[r2SCAN] low-density a-InGaZnO4 (ρ = 5.53 g/cm³), O atom (bonded to 1 In and 3 Zn; 3.23 Å from the defect) at interstitial H (charge -1; as H on metal; nearest metals Zn at 1.7 Å, Zn at 1.7 Å, Ga at 3.3 Å, Zn at 3.5 Å and In at 3.7 Å) (remark: not checked against measurements; a learned potential made the glass; usually not the lowest form at this charge; without the cell's charged background, about 0.2 eV higher per unit of positive charge; with the core hole its sign may differ): O 1s binding energy shift in the initial-state approximation, relative to the O mean in the pristine film = 0.19 eV, initial-state O 1s core-level shift (CLS) from the same atom's binding energy in the pristine structure = 0.06 eV